Calculations on chalcopyrite GaAgTe2(102) surface with r²SCAN yield a γ_surf of 0.31 J m⁻².

With r²SCAN, we obtain for the (001) surface of MnPd2 [Pnma] a γ_surf of 1.75 J m⁻².

With r²SCAN, we obtain for monoclinic Zr8C3N4(20-1) surface [C2/m] a γ_surf of 1.71 J m⁻².

With r²SCAN+rVV10, we obtain for the (20-25) surface of Zr6CN3 [R3] a γ_surf of 2.49 J m⁻².

With r²SCAN, we obtain for tetragonal Ba2S(112) surface [P4/nmm] a γ_surf of 0.41 J m⁻².

With r²SCAN+rVV10, we obtain for rock-salt ZrN(100) surface a γ_surf of 1.88 J m⁻².

Calculations on the (021) surface of AsIO5 [C2/c] with r²SCAN yield a γ_surf of 0.25 J m⁻².

Calculations on the (101) surface of LaBO3 [Pnma] with r²SCAN+rVV10 yield a γ_surf of 1.01 J m⁻².

Calculations on tetragonal BaS3(001) surface [P-421m] with r²SCAN+rVV10 yield a γ_surf of 0.56 J m⁻².

Calculations on orthorhombic Rh2Mo(210) surface [Pnma] with r²SCAN yield a γ_surf of 2.79 J m⁻².

Calculations on orthorhombic In4NiLa(010) surface [Cmcm] (NM calculation) with r²SCAN yield a γ_surf of 0.88 J m⁻².

With r²SCAN, we obtain for monoclinic LaYO4(201) surface [P21/m] a γ_surf of 0.95 J m⁻².

Calculations on orthorhombic YGe3(170) surface [Cmcm] with GGA-PBEsol yield a γ_surf of 1.05 J m⁻².

With r²SCAN, we obtain for the (311) surface of NaMg4Sn2 [P42/mnm] a γ_surf of 0.64 J m⁻².

With r²SCAN, we obtain for tetragonal ZnFe8(001) surface [I4/mmm] a γ_surf of 2.24 J m⁻².

With r²SCAN, we obtain for the (102) surface of CoNi4Be [P4/mmm] a γ_surf of 2.43 J m⁻².

Calculations on hexagonal AlNiTh(20-21) surface [P-62m] (NM calculation) with r²SCAN yield a γ_surf of 1.52 J m⁻².

With r²SCAN+rVV10, we obtain for the (13-3) surface of Sr3Se2S [Cc] a γ_surf of 0.54 J m⁻².

Calculations on tetragonal ZnNd2BaO5(112) surface [I4/mcm] with r²SCAN yield a γ_surf of 1.10 J m⁻².

Calculations on cubic PtSrGe(201) surface [P213] with r²SCAN+rVV10 yield a γ_surf of 1.14 J m⁻².

With r²SCAN, we obtain for tetragonal Cu2AgAsS4(112) surface [I-42m] (remark: may be polar) a γ_surf of 0.38 J m⁻².

With r²SCAN, we obtain for orthorhombic CuZr2Si4(041) surface [Cmcm] a γ_surf of 1.74 J m⁻².

With r²SCAN, we obtain for the (20-1) surface of Zr2NiGe2 [C2/m] (no spin) a γ_surf of 1.61 J m⁻².

With r²SCAN, we obtain for orthorhombic CdMg2TeSe2(110) surface [Cmc21] a γ_surf of 0.37 J m⁻².